the reaction Al(N(CH3)2)2* + RuF5* → Al(N(CH3)2)2F* + RuF4* on Al-terminated RuAl(100) by rev-vdW-DF2 (remark: this method puts whole depositions too far uphill) => reaction energy (each species adsorbed separately) -2.72 eV
bare (110) face of tungsten, reaction Hf(NMe2)4 → C8H23HfN4* + H* (by C-H scission; Hf(NMe2)4 = tetrakis(dimethylamido)hafnium) at a full inhibitor layer of acetylacetone (enol) (bound by Hacac → C5H7O2* + ½ H2; 2.7 per nm²), 1.48 nm² cell, gas at 10 Pa by transition-state theory on r²SCAN+rVV10 (remark: not checked against measurements; an unconfirmed saddle; with estimated vibrations) => Arrhenius activation energy of the reaction from the adsorbed state (250 °C) 1.58 eV, log10 of the prefactor of the reaction from the adsorbed state in s⁻¹ (250 °C) 8.5, log10 of the rate constant of the reaction from the adsorbed state in s⁻¹ (250 °C) -6.7, log10 of the reaction probability per collision (250 °C) -19.3
Mo (molybdenum) (space group Im-3m), in shear on (110) along [1-10], other stresses relaxed by PBEsol (remark: the same calculation in r2SCAN missed its lab check) => ideal shear strength (first peak of the true stress) 18.7 GPa
HfCp2Me2 adsorbed on hydroxylated monoclinic ZrO2(-111), with 4.5 bridging OH per nm², coverage 0.75 per nm², intact by r²SCAN+rVV10 (remark: a bond of the surface opens) => net Bader charge on the adsorbate 0.05 e, vacuum level shift on adsorption -0.58 eV
TiO<sub>2</sub> (anatase), (112) film at +3% biaxial strain, space group C2/c, the ideal anatase cell's axes a ≤ b by r²SCAN+rVV10 (remark: this method missed its lab check; r2SCAN+rVV10 missed a lab check of how strain shifts anatase's soft mode) => soft-mode frequency along a 217 cm-1, soft-mode frequency along b 217 cm-1, soft-mode frequency along c 323 cm-1, soft-mode share of the ionic permittivity along a 0.50, soft-mode share of the ionic permittivity along b 0.50, soft-mode share of the ionic permittivity along c 0.90
clean Mo(110) compared with amorphous SiO<sub>2</sub> with an OH density of 4.1 nm⁻², initial uptake of diethylzinc after the inhibitor (dimethylamino)trimethylsilane (100 Pa; a layer with a one-molecule gap in each cell wherever it stays), precursor at 10 Pa by transition-state theory on rev-vdW-DF2//r²SCAN+rVV10 (no better than guessing on published processes) (remark: this method missed its lab check on sticking probabilities; first steps on ideal surfaces, not a film's selectivity; one patch of a glass that a learned potential made; the slab has a lower form; this approach missed its lab check on selectivity; uptake on Mo(110) may be too high; uptake on SiO2 may be too high) => log10 of the uptake rate on Mo(110) over that on SiO2 (150 °C) 8.8, log10 of the uptake rate on Mo(110) over that on SiO2 (250 °C) 8.0
gas-phase electron-impact dissociative ionization B(NH<sub>2</sub>)<sub>3</sub> + e⁻ → NH<sub>2</sub>⁺ + B(NH<sub>2</sub>)<sub>2</sub> + 2e⁻ by r²SCAN-D4//ωB97X-D3(BJ) (remark: not checked against measurements) => thermochemical threshold energy at 0 K 16.09 eV
dissociative electron capture by gaseous IrF<sub>2</sub>Cl<sub>2</sub> to give IrFCl<sub>2</sub>⁻ and atomic fluorine by PBE0-D3(BJ)//ωB97X-D3(BJ) (remark: not checked against measurements) => thermochemical threshold energy at 0 K 0.22 eV
a-Al<sub>2</sub>O<sub>3</sub> (7.2 OH/nm²), Cl atom (in Cl3Hf; bonded to Hf; Cl-Hf 2.36 Å) of the adsorbed product of the step O-H* + HfCl4 → O-HfCl3* + HCl, coverage 0.90 per nm² by r²SCAN ΔSCF on r²SCAN+rVV10 geometries (remark: its lab check passed, but had no case like this; one small patch, and a learned potential made the glass; the surface is metastable, as it has a lower form; the product may have lower forms) => core-level Cl 2p3/2 binding energy (from the vacuum level of the adsorbate-free surface, calibrated to one measured line) 203.28 eV
interstitial N<sub>2</sub> molecule in 4:1:1 amorphous In-Ga-Zn oxide (ratio In:Ga:Zn), at a site beside a void where it rests at charge 0 as an N2 molecule, with N bonded to Zn at 2.42 Å, and N bonded to no metal, Fermi level at the conduction band minimum, against N2 gas by r²SCAN (remark: a learned potential made the glass; not checked against measurements; without dispersion; one site in one model) => formation energy (charge 0) 0.91 eV
4H-SiC (space group P63mc), B on Si's site next to B on Si's site, in its lowest form at each charge by r²SCAN (remark: the pair may not be bound; not checked against measurements) => relaxation volume (charge -2, Fermi level at the valence band top) -12.0 Å³, relaxation volume (charge -2, Fermi level at the conduction band bottom) -12.7 Å³, slope of the formation energy with tensile biaxial strain in the (001) plane (charge -2, Fermi level at the valence band top) 380 meV/%, slope of the formation energy with tensile strain under uniaxial stress along [100] (charge -2, Fermi level at the valence band top, minimum over orientations) 149 meV/%, slope of the formation energy with tensile strain under uniaxial stress along [100] (charge -2, Fermi level at the valence band top, maximum over orientations) 154 meV/%
amorphous InGaZnO4, O atom (bonded to 1 In, 2 Ga and 1 Zn; 2.44 Å from the defect) at interstitial H (charge -1; as a hydroxyl; nearest metals Ga at 2.3 Å, Ga at 2.4 Å, Zn at 2.4 Å, In at 2.6 Å and Zn at 2.7 Å) by r²SCAN (remark: such values missed their lab check; a learned potential made the glass; it may ionize in a larger cell; metals trap two of the electrons, and in HSE06 such forms are almost never as stable as charge +1; includes a lasting rearrangement of the glass) => quadrupole coupling C_Q of ¹⁷O -1.87 MHz, field-gradient asymmetry η 0.32
the gas-phase ion-pair formation e⁻ + MgEtCl → MgEt⁺ + Cl⁻ + e⁻ by ωB97M-V//ωB97X-D3(BJ) (remark: not checked against measurements) => thermochemical threshold energy at 0 K 7.72 eV
aqueous [Mn(NH<sub>3</sub>)<sub>4</sub>(H<sub>2</sub>O)<sub>2</sub>]²⁺ ion, octahedral, sextet by B3LYP-D4/C-PCM with no outer waters => highest harmonic wavenumber 3836 cm-1
a-HfO<sub>2</sub> (6.7 OH/nm²), O atom (bonded to H and O, and to Hf of the surface; donating an H bond to O) of intact adsorbed H2O2, coverage 0.84 per nm² by r²SCAN on r²SCAN+rVV10 geometries (remark: one small patch, and a learned potential made the glass) => Bader charge of O (ground state) -0.72 e
low quartz (silica), defect pair of the Cu interstitial and B at the Si position, charge +1, spin 1/2, about C1 symmetry, nucleus: O with 2 Si at 1.68 to 1.69 Å and 1 Cu at 1.93 Å, 1.93 Å from the atom with the most spin by HSE06 => net p spin on the atom (in its PAW sphere) 0.024 electrons